DFT results

| compound | case | method | remark | shift in the top-electrode electron injection barrier, referenced to the stoichiometric interface [eV] |
|---|---|---|---|---|
| Ru/o-Hf<sub>0.5</sub>Zr<sub>0.5</sub>O<sub>2</sub>/Ru stack in short circuit ((111)-oriented Pca2_1 film, (0001)-oriented metal) | 6 cation planes thick, ordered alloy, hcp Ru strained to fit the film, abrupt single-domain model, polarization counted from cubic fluorite, with 1/4 O added for each outermost cation at its top interface, polarized away from the top interface | r2SCAN+rVV10 | not checked against measurements | 0.08 |